Simulation summary

Calculations on Na2MnF4 (I4/mmm, #139) with r2SCAN+rVV10 yield a largest atomic spin magnetic moment of 4.559 Bohr magnetons. With PBE, we obtain for YFe4As2 (P42/mnm, #136) a largest atomic spin magnetic moment of 1.910 Bohr magnetons. Calculations on Li3Fe3PdO8 (R-3m, #166) (+1.6% biaxial strain in the (0001) plane) with r2SCAN yield a largest atomic spin magnetic moment of 4.120 Bohr magnetons, an energy difference ΔE with respect to the unstrained lattice of 4.789 meV atom⁻¹ and a half-trace of the in-plane stress tensor (compression negative) of 5.116 GPa. Calculations on La3GdPt4Bi4 (P-43m, #215) with r2SCAN yield a largest atomic spin magnetic moment of 6.827 Bohr magnetons. Calculations on Na3Cr2CoO6 (C2/m, #12) with r2SCAN yield a largest atomic spin magnetic moment of 2.850 Bohr magnetons. With PBE, we obtain for MgCoGa4 (I4/mcm, #140) a largest atomic spin magnetic moment of 0.000 Bohr magnetons. With HSEsol, we obtain for TiReTe4 (P-6m2, #187) (at 0.5 GPa) a largest atomic spin magnetic moment of 0.387 Bohr magnetons. Calculations on Ni4TiGeO8 (F-43m, #216) with LDA (remark: not the ground state) yield a largest atomic spin magnetic moment of 1.493 Bohr magnetons. Calculations on melilite-type Sr2MnSi2O7 with r2SCAN yield a largest atomic spin magnetic moment of 4.500 Bohr magnetons. Calculations on CrNBr (Cmmm, #65) (at 6 GPa) with PBE (remark: doubtful) yield a largest atomic spin magnetic moment of 1.976 Bohr magnetons. Calculations on a 2D sheet of CrPS4 (chromium phosphorus tetrasulfide) with HSE06 yield a largest atomic spin magnetic moment of 3.028 Bohr magnetons. With PBE, we obtain for MnWSb2 (P-3m1, #164) (at 6 GPa) a largest atomic spin magnetic moment of 2.334 Bohr magnetons.